First-principles data

crystal; system; functional; remark; result
hydroxylated monoclinic HfO2(-111), with 2.3 terminal OH and 2.3 bridging OH per nm²; reaction O-H* + BCl3 → O-BCl2* + HCl (first ligand exchange), 1.31 nm² cell; r²SCAN+rVV10; -; ΔZPE (separated reactants → separated products) -0.10 eV
otherwise H-saturated Si(110); reaction BH3(g) → BH2* + H* (dissociative adsorption) at two top atoms that face each other across a trough (bare Si and bare Si), 1.25 nm² cell; r²SCAN+rVV10; -; ΔE_ZPE of the product state, referenced to the separated reactants 0.05 eV
diamond(100)-(2×1), with one H on each dimer atom; etch step (*C)2(*CH)CH → the surface without it + CH2(g) (CH2 leaving, with its neighbour's H), 1.01 nm² cell; r²SCAN+rVV10; "for the first to leave a perfect terrace; its electronic state is in doubt; other bonds change too"; ZPVE correction to the reaction energy to the isolated products -0.48 eV
amorphous Zn2SiO4; reaction Zn-O + HF → Zn-F + H-O of one molecule with one Zn-O bond, at one 2.09 Å bond picked as typical, with the attacked Zn bonded to 4 O, and the leaving O to 1 Si and 3 Zn at angles of 89°, 104° and 121° to the bond; r²SCAN+rVV10; "a learned potential made the glass; other bonds change too; the molecule falls apart with no barrier"; ZPVE contribution to the reaction energy ΔE_r (w.r.t. the gas-phase reactant and guest-free glass) 0.08 eV
hexagonal La2O3(0001) hydroxylated to 10.0 OH/nm²; "reaction O-H* + O-ZrCl3* → (O)2ZrCl2* + HCl (later ligand exchange; following O-H* + ZrCl4 → O-ZrCl3* + HCl; the grafted Zr is bonded to one O and two OH of the surface), 1.20 nm² cell"; r²SCAN+rVV10; "may be largely strain; other bonds change too"; zero-point correction to ΔE_rxn, to the separated products -0.16 eV
Si0.5Ge0.5(100)-(2×1), with one H on each dimer atom; etch step H(g) → H (on the site's neighbour Si), with the surface's Ge-Si parted (the first reaction of H• near the Si-Si back bond of (*GeH)(*Si)2SiH), near the site: one Si that starts bonded to Si at 2.35, Ge at 2.38, Ge at 2.40 and Ge at 2.41 Å, 1.22 nm² cell; r²SCAN+rVV10; one random arrangement of the alloy; vibrational zero-point correction to the product energy with respect to the infinitely separated reactants 0.18 eV
Ru(10-10) bearing 1.1 terrace Cl per nm²; etch step *RuCl2 + *Cl → RuCl3(g) (the Ru is an adatom, and takes Cl from the terrace), 0.92 nm² cell; r²SCAN+rVV10; "its electronic state is in doubt; r2SCAN+rVV10's magnetism here may be an artefact; the open-shell product is less sure"; ZPVE correction to the reaction energy to the isolated products -0.03 eV
Ge(100)-(2×1), with one H on each dimer atom; etch step (*Ge)2(*GeH)GeCl + Cl(g) → (*Ge)2GeCl2 + *GeH• (Cl• breaking the Ge-Ge dimer bond), 1.28 nm² cell; r²SCAN+rVV10; without the halogen atom's spin-orbit coupling; zero-point contribution to the reaction energy, referenced to the separated reactants and taken to the product 0.01 eV
clean AlN(10-10); "reaction H2O(g) → OH* + H* (dissociative adsorption; OH goes to the Al atom and H to the N atom) at two top atoms that face each other across a trough (bare Al and bare N), 1.23 nm² cell"; r²SCAN+rVV10; -; ΔE_ZPE of the product state, referenced to the separated reactants 0.08 eV
clean AlAs(001)-c(4×4)β surface; reaction PH3(g) → PH2* + H* (dissociative adsorption) at the two atoms of one dimer (bare As and bare As), the dimer is the middle one of its block, 1.28 nm² cell; r²SCAN+rVV10; other bonds change too; zero-point correction to the energy of reaction, from isolated reactants to the product 0.02 eV
OH-terminated α-Al2O3(0001) with a bridging-OH coverage of 15.3 per nm²; "reaction O-AlMeCl* + O3 → O-AlCl(OOOMe)* (oxidant's insertion; following O-H* + AlMe2Cl → O-AlMeCl* + CH4; the grafted Al is bonded to one O and two OH of the surface), 1.37 nm² cell"; r²SCAN+rVV10; -; ΔE_ZPE of the product state, referenced to the separated reactants 0.18 eV
GaF3(01-12) surface at its five-coordinated site; "ligand transfer F* + BCl3 → Cl* + BFCl2, which hands Cl to a top Ga atom (originally bonded to 5 F; already with 1 Cl in place of as many F), 2.01 nm² cell"; r²SCAN+rVV10; "other bonds change too; the ligand ends on another atom"; ΔZPE of reaction (separated reactants → separated products) 0.02 eV
clean m-WO3(001); etch step HF(g) → F (on 1 W) + H (on 1 O) (HF splitting its H-F bond, starting over W and O), 1.08 nm² cell; r²SCAN+rVV10; the product is barely a minimum; zero-point contribution to the reaction energy, referenced to the separated reactants and taken to the product 0.08 eV